Calculations on Fe₃O₂₄P₆Sb₂Ti [#1] with r²SCAN+U yield a G of 24.8 GPa, a Young's modulus of elasticity of 65.5 GPa, a Poisson's coefficient ν of 0.32, a crystal density of 3.59 g cm⁻³, a bulk modulus of 60.5 GPa and a universal elastic anisotropy (AU) of 2.4. With DFT (r2SCAN), we obtain for AsInPt₅ [#123] a G of 66.0 GPa, a Young's modulus of elasticity of 179 GPa, a Poisson's coefficient ν of 0.36, a crystal density of 16.8 g cm⁻³, a bulk modulus of 210 GPa and a universal elastic anisotropy (AU) of 0.35. With DFT (r2SCAN), we obtain for GaIn₂Mg₇ [#156] a G of 17.5 GPa, a Young's modulus of elasticity of 46.2 GPa, a Poisson's coefficient ν of 0.32, a crystal density of 3.35 g cm⁻³, a bulk modulus of 42.9 GPa and a universal elastic anisotropy (AU) of 2.8. Calculations on AgAlMg [#62] with DFT (r2SCAN) yield a G of 25.6 GPa, a Young's modulus of elasticity of 68.5 GPa, a Poisson's coefficient ν of 0.34, a crystal density of 4.83 g cm⁻³, a bulk modulus of 64.6 GPa and a universal elastic anisotropy (AU) of 4.0. With DFT (r2SCAN), we obtain for Al₂CY₆ [#225] a G of 45.5 GPa, a Young's modulus of elasticity of 109 GPa, a Poisson's coefficient ν of 0.20, a crystal density of 4.35 g cm⁻³, a bulk modulus of 61.3 GPa and a universal elastic anisotropy (AU) of 0.10. With DFT (r2SCAN), we obtain for Cu8GaAl2 [C2/m] a G of 48.4 GPa, a Young's modulus of elasticity of 131 GPa, a Poisson's coefficient ν of 0.35, a crystal density of 7.82 g cm⁻³, a bulk modulus of 148 GPa and a universal elastic anisotropy (AU) of 4.6. With r²SCAN+U+rVV10, we obtain for CrI3 [C2/m] a G of 11.1 GPa, a Young's modulus of elasticity of 27.4 GPa, a Poisson's coefficient ν of 0.24, a crystal density of 5.20 g cm⁻³, a bulk modulus of 16.4 GPa and a universal elastic anisotropy (AU) of 1.8. In experiments on CrI3 (phase not stated), the density is 5.32 g/cm³ (298 K). With DFT (r2SCAN), we obtain for BLa₂Pt₅ [#107] a G of 36.1 GPa, a Young's modulus of elasticity of 99.8 GPa, a Poisson's coefficient ν of 0.38, a crystal density of 13.3 g cm⁻³, a bulk modulus of 143 GPa and a universal elastic anisotropy (AU) of 0.80. Calculations on As₂Ba₂Mn₃O₂ [#139] with DFT (r2SCAN) yield a G of 44.4 GPa, a Young's modulus of elasticity of 108 GPa, a Poisson's coefficient ν of 0.22, a crystal density of 5.82 g cm⁻³, a bulk modulus of 61.9 GPa and a universal elastic anisotropy (AU) of 0.32. Calculations on MnRu₅ [#189] with DFT (r2SCAN) yield a G of 166 GPa, a Young's modulus of elasticity of 414 GPa, a Poisson's coefficient ν of 0.25, a crystal density of 11.6 g cm⁻³, a bulk modulus of 273 GPa and a universal elastic anisotropy (AU) of 0.06. Calculations on FNZr [#14] with DFT (r2SCAN) yield a G of 65.6 GPa, a Young's modulus of elasticity of 173 GPa, a Poisson's coefficient ν of 0.32, a crystal density of 5.43 g cm⁻³, a bulk modulus of 158 GPa and a universal elastic anisotropy (AU) of 2.1. With r²SCAN+rVV10, we obtain for C₁₂H₂₄N₂O₂ [#14] a G of 7.5 GPa, a Young's modulus of elasticity of 19.3 GPa, a Poisson's coefficient ν of 0.28, a crystal density of 1.29 g cm⁻³, a bulk modulus of 13.4 GPa and a universal elastic anisotropy (AU) of 3.3. With DFT (r2SCAN), we obtain for NNiPSr [#129] a G of 66.8 GPa, a Young's modulus of elasticity of 169 GPa, a Poisson's coefficient ν of 0.26, a crystal density of 5.34 g cm⁻³, a bulk modulus of 118 GPa and a universal elastic anisotropy (AU) of 0.04. With DFT (r2SCAN), we obtain for BaCa2Mg2Sn2 [R-3m] a G of 24.6 GPa, a Young's modulus of elasticity of 59.1 GPa, a Poisson's coefficient ν of 0.20, a crystal density of 3.84 g cm⁻³, a bulk modulus of 32.8 GPa and a universal elastic anisotropy (AU) of 0.29. With r²SCAN+rVV10, we obtain for Au₂BaS₄Sn [#23] a G of 11.8 GPa, a Young's modulus of elasticity of 31.8 GPa, a Poisson's coefficient ν of 0.35, a crystal density of 6.23 g cm⁻³, a bulk modulus of 34.1 GPa and a universal elastic anisotropy (AU) of 1.4. When Au2BaS4Sn (orthorhombic, C2221) is measured, the density is 6.34 g/cm³ (calculated from lattice parameters). Calculations on CuPdTi [#107] with DFT (r2SCAN) yield a G of 56.0 GPa, a Young's modulus of elasticity of 152 GPa, a Poisson's coefficient ν of 0.35, a crystal density of 8.49 g cm⁻³, a bulk modulus of 170 GPa and a universal elastic anisotropy (AU) of 4.9. Calculations on Cs2Pt3S4 [Fmmm] with r²SCAN+rVV10 yield a G of 13.0 GPa, a Young's modulus of elasticity of 34.5 GPa, a Poisson's coefficient ν of 0.32, a crystal density of 6.90 g cm⁻³, a bulk modulus of 26.5 GPa and a universal elastic anisotropy (AU) of 1.4. Calculations on B₆Ba₇O₁₈Zr [#148] with DFT (r2SCAN) yield a G of 30.2 GPa, a Young's modulus of elasticity of 77.2 GPa, a Poisson's coefficient ν of 0.28, a crystal density of 4.82 g cm⁻³, a bulk modulus of 56.3 GPa and a universal elastic anisotropy (AU) of 0.19. Calculations on CeFe₂O₉Sr₃ [#164] with r²SCAN+U yield a G of 71.2 GPa, a Young's modulus of elasticity of 182 GPa, a Poisson's coefficient ν of 0.28, a crystal density of 5.56 g cm⁻³, a bulk modulus of 136 GPa and a universal elastic anisotropy (AU) of 0.09. With DFT (r2SCAN), we obtain for Au₂Er₅Sb [#140] a G of 29.2 GPa, a Young's modulus of elasticity of 77.3 GPa, a Poisson's coefficient ν of 0.33, a crystal density of 11 g cm⁻³, a bulk modulus of 73.9 GPa and a universal elastic anisotropy (AU) of 0.74. Calculations on In₃MgPd₄ [#139] with DFT (r2SCAN) yield a G of 37.5 GPa, a Young's modulus of elasticity of 102 GPa, a Poisson's coefficient ν of 0.37, a crystal density of 9.67 g cm⁻³, a bulk modulus of 127 GPa and a universal elastic anisotropy (AU) of 2.6. With DFT (r2SCAN), we obtain for C₂GaHf₄S [#187] a G of 123 GPa, a Young's modulus of elasticity of 294 GPa, a Poisson's coefficient ν of 0.20, a crystal density of 11.2 g cm⁻³, a bulk modulus of 163 GPa and a universal elastic anisotropy (AU) of 0.02. Calculations on La₂Pd₂RhSn₃Y [#38] with DFT (r2SCAN) yield a G of 42.0 GPa, a Young's modulus of elasticity of 110 GPa, a Poisson's coefficient ν of 0.31, a crystal density of 8.34 g cm⁻³, a bulk modulus of 96.1 GPa and a universal elastic anisotropy (AU) of 0.20. Calculations on SnI2O6F2 [P21] with r²SCAN+rVV10 yield a G of 22.9 GPa, a Young's modulus of elasticity of 58.0 GPa, a Poisson's coefficient ν of 0.27, a crystal density of 5.28 g cm⁻³, a bulk modulus of 40.2 GPa and a universal elastic anisotropy (AU) of 1.6. Calculations on C₂H₇MnO₈P [#14] with r²SCAN+U+rVV10 yield a G of 21.9 GPa, a Young's modulus of elasticity of 56.2 GPa, a Poisson's coefficient ν of 0.28, a crystal density of 2.47 g cm⁻³, a bulk modulus of 39.1 GPa and a universal elastic anisotropy (AU) of 0.92. Calculations on BaZnIn2Sn [Imm2] with DFT (r2SCAN) yield a G of 22.3 GPa, a Young's modulus of elasticity of 57.3 GPa, a Poisson's coefficient ν of 0.29, a crystal density of 6.59 g cm⁻³, a bulk modulus of 44.8 GPa and a universal elastic anisotropy (AU) of 0.42. With DFT (r2SCAN), we obtain for Ir₇Mg₄Sb₆ [#229] a G of 74.1 GPa, a Young's modulus of elasticity of 191 GPa, a Poisson's coefficient ν of 0.29, a crystal density of 11.7 g cm⁻³, a bulk modulus of 153 GPa and a universal elastic anisotropy (AU) of 0.05. Calculations on Mn₆(PO₄)₄·H₂O [#9] with r²SCAN+U yield a G of 36.5 GPa, a Young's modulus of elasticity of 98.1 GPa, a Poisson's coefficient ν of 0.34, a crystal density of 3.63 g cm⁻³, a bulk modulus of 104 GPa and a universal elastic anisotropy (AU) of 0.25. With DFT (r2SCAN), we obtain for BNi₂Rh₄Sn₂ [#139] a G of 84.4 GPa, a Young's modulus of elasticity of 223 GPa, a Poisson's coefficient ν of 0.32, a crystal density of 10.6 g cm⁻³, a bulk modulus of 209 GPa and a universal elastic anisotropy (AU) of 0.08. With r²SCAN+rVV10, we obtain for (H₃O)Br·H₂O [#14] a G of 7.1 GPa, a Young's modulus of elasticity of 18.7 GPa, a Poisson's coefficient ν of 0.32, a crystal density of 2.29 g cm⁻³, a bulk modulus of 16.4 GPa and a universal elastic anisotropy (AU) of 0.61. In experiments on it, the density is 2.11 g/cm³ (solid, 258 K). Calculations on GaSe₂Te [#1] with r²SCAN+rVV10 yield a G of 13.6 GPa, a Young's modulus of elasticity of 33.8 GPa, a Poisson's coefficient ν of 0.25, a crystal density of 4.96 g cm⁻³, a bulk modulus of 20.2 GPa and a universal elastic anisotropy (AU) of 2.1. Calculations on La2Rh3PtGe4 [P-4m2] with DFT (r2SCAN) yield a G of 40.4 GPa, a Young's modulus of elasticity of 111 GPa, a Poisson's coefficient ν of 0.37, a crystal density of 9.49 g cm⁻³, a bulk modulus of 140 GPa and a universal elastic anisotropy (AU) of 1.5.